## Ca4AuGa in P4/mmm
DFT (r2SCAN) results
room-temperature resistivity: 23.3 μΩ-cm

## TiAg₂Al₃ in No. 6, keeping the TiCu₂Al₃ lattice
DFT-PBEsol results
room-temperature resistivity: 12.6 μΩ-cm

## Ca₂AgCd in No. 225, keeping the Ca₂AgIn lattice
DFT (r2SCAN) results
room-temperature resistivity: 12.2 μΩ-cm

## TiNbP₂ in No. 164
DFT (r2SCAN) results
room-temperature resistivity: 37.0 μΩ-cm

## CaZn2GaAl in I-4m2
DFT (r2SCAN) results
room-temperature resistivity: 10.5 μΩ-cm

## TiSi in No. 63
DFT-PBEsol results
room-temperature resistivity: 14.7 μΩ-cm
measured: TiSi (orthorhombic, Pnma): resistivity 63 μΩ cm

## Ni2AgIn3 in Cmmm
DFT (r2SCAN) results
room-temperature resistivity: 11.5 μΩ-cm

## Sr2CdSn3 in Cm
DFT (r2SCAN) results
room-temperature resistivity: 106.7 μΩ-cm